DFT results

RhThTe (space group P4/nmm) | r2SCAN+rVV10 | E_f: -1.03 eV/atom
Ba3Ir4Sb4 (space group I-43m) | r2SCAN+rVV10 | E_f: -0.56 eV/atom
BaMg2Pt2 (space group I4/mmm) | DFT (r2SCAN) | E_f: -0.84 eV/atom
GdCu2Si2 (space group I4/mmm) | DFT (r2SCAN) | E_f: -0.61 eV/atom
Fe2TiSi (space group Fm-3m) | r2SCAN+rVV10 | E_f: -0.55 eV/atom
MgCuP (space group Pnma) | DFT (r2SCAN) | E_f: -0.51 eV/atom
HoPdCu4 (space group Cmmm) | DFT (r2SCAN) | E_f: -0.35 eV/atom
RbLi3Pt6 (space group P-62m) | DFT (PBE) | E_f: -0.48 eV/atom
NiCuSb2 (space group Pnnm) | DFT (r2SCAN) | E_f: -0.10 eV/atom
NaAsSeS (space group Cc) | r2SCAN+rVV10 | E_f: -0.69 eV/atom
DyZrGa6 (space group Fm-3m) | BEEF-vdW | E_f: -0.47 eV/atom
CaHgO2 (space group R-3m) | DFT (r2SCAN) | E_f: -1.92 eV/atom
KSrBi2O6 (space group Pmc21) | DFT (PBEsol) | E_f: -1.57 eV/atom
cotunnite (lead(II) chloride) | r2SCAN+rVV10 | E_f: -1.46 eV/atom [expt.: formation enthalpy -359 kJ/mol (orthorhombic)]
CaBeGe (space group P4/nmm) | r2SCAN+rVV10 | E_f: -0.46 eV/atom
La2TiSeS4 (space group Pnma) | r2SCAN+rVV10 | E_f: -2.10 eV/atom